First-principles data

## Ni at the coincidence interface of Rh(111) with Ti-terminated TiN(111), substituting on the most compressed Rh site, one solute atom per 1.00 nm², matched at 16:13 surface cells, rotated by 13.9°, TiN strained by -0.4% and -0.4%
r2SCAN results
remark: not checked against measurements; an idealized interface, with no sites tried inside the TiN
ΔE_seg (bulk Rh substitutional reference, negative = exothermic segregation): -0.12 eV

## Ag impurity in the Σ5 (001) twist GB of fcc Rh, replacing Rh at the most open boundary site, coverage of one solute atom per 0.72 nm²
r2SCAN results
remark: this method missed its lab check
ΔE_seg (bulk Rh substitutional reference, negative = exothermic segregation): -0.71 eV

## Cu at the coincidence interface of Rh(111) with Ta-terminated WC-type TaN(0001), substituting on the most open Rh site, one solute atom per 1.00 nm², matched at 16:13 surface cells, rotated by 13.9°, TaN strained by 1.5% and 1.5%
r2SCAN results
remark: not checked against measurements; an idealized interface, with no sites tried inside the TaN
ΔE_seg (bulk Rh substitutional reference, negative = exothermic segregation): 0.08 eV

## Mg at the coincidence interface of Rh(111) with O-terminated α-quartz SiO2(0001), most stable interstitial site, one solute atom per 0.81 nm², matched at 13:4 surface cells, rotated by 13.9°, SiO2 strained by -1.5% and -1.5%
r2SCAN results
remark: not checked against measurements; an idealized interface, with no sites tried inside the SiO2; an atom of the other material was displaced
ΔE_seg (bulk Rh substitutional reference, negative = exothermic segregation): -2.94 eV

## Al at the coincidence heterointerface of Rh(111) on Si-terminated 3C-SiC(111), solute at an Rh site, 1.0 Å from the interface plane, 0.75 nm² of interface per solute atom, matching 4:3 surface unit cells, rotated 30°, SiC at 0.7% and 0.7% strain
r2SCAN results
remark: not checked against measurements; an idealized interface, with no sites tried inside the SiC
ΔE_seg (bulk Rh substitutional reference, negative = exothermic segregation): 0.01 eV

## Si at the Rh(111)/α-Al2O3(0001) coincidence interface with Al-terminated α-Al2O3, solute at the most compressed of the Rh sites, 0.75 nm² of interface per solute, matching 3:1 surface unit cells, rotated 30°, Al2O3 at -2.2% and -2.2% strain
r2SCAN results
remark: not checked against measurements; an idealized interface, with no sites tried inside the Al2O3; the cell's two interfaces act on each other across the thin layer; the host has moments that may be an artifact
ΔE_seg (bulk Rh substitutional reference, negative = exothermic segregation): -0.15 eV

## Ni at the coincidence interface of Rh(111) with β-Si3N4(0001), substituting on the most compressed Rh site, one solute atom per 1.56 nm², matched at 25:3 surface cells, rotated by 30°, Si3N4 strained by 2% and 2%
r2SCAN results
remark: not checked against measurements; an idealized interface, with no sites tried inside the Si3N4
ΔE_seg (bulk Rh substitutional reference, negative = exothermic segregation): -0.26 eV